DFT results

When $\mathrm{N_{i}}$ in a-Zr$_{0.1818}$Al$_{0.1818}$O$_{0.6364}$ (average over sites, Fermi level at the valence band maximum, referenced to the N$_{2}$ molecule) is calculated with HSE06 (remark: this method failed its lab check; a learned potential made the glass), the formation energy of the +1 charge state is 1.29 eV, the formation energy of the 0 charge state is 3.63 eV, the formation energy of the -1 charge state is 6.18 eV, the formation energy of the -2 charge state is 9.67 eV and the formation energy of the -3 charge state is 12.43 eV.
We ran r2SCAN on $\mathrm{Si_{Hf}}$ in a-Hf$_{0.1667}$Si$_{0.1667}$O$_{0.6667}$ (averaged over sites) (remark: the same calculation in HSE06 failed its lab check; a learned potential made the glass) and found that its (0/1+) CTL above the VBM is 0.06 eV, its (1-/0) CTL above the VBM is 4.65 eV, its (2-/1-) CTL above the VBM is 4.07 eV and its (2-/0) CTL above the VBM is 4.36 eV.